Computed values

| Compound | Space group | System | Functional | Result |
|---|---|---|---|---|
| Lu₆Ge₄O₁₇ | P2/c | - | r2SCAN | O a-axis RMS displacement at 298 K 0.091 Å; b-axis RMS displacement of O at 298 K 0.088 Å; rms thermal displacement of O atoms parallel to c at 298 K 0.091 Å |
| half-Heusler TiPdSn | F-43m | at 300 K | r2SCAN | third- to second-order force ratio F3/F2 in percent at classical thermal displacements 16; percent of heat-carrying phonon scattering due to four-phonon processes 5; off-diagonal contribution to lattice thermal conductivity in percent 0.00 |